First-principles data

With r2SCAN+rVV10, we obtain for F-adsorbed Ge(100) (θ = 3.1 F/nm², clean starting surface: p(2×2), buckled dimers) (1.28 nm² supercell) (remark: this method missed its lab check on level shifts) a change in vacuum level on surface modification, aligned to the potential in the slab interior of 1.14 eV. Calculations on Si0.5Ge0.5(100)-(2×1), with one Cl on each dimer atom, after adsorbing 0.8 O per nm² (1.23 nm² cell) with rev-vdW-DF2//r2SCAN+rVV10 (remark: a rebuilt layer, which a real surface needn't reach; one random arrangement of the alloy; r2SCAN+rVV10 missed its lab check on level shifts) yield a change in vacuum level on surface modification, aligned to the potential in the slab interior of 0.00 eV.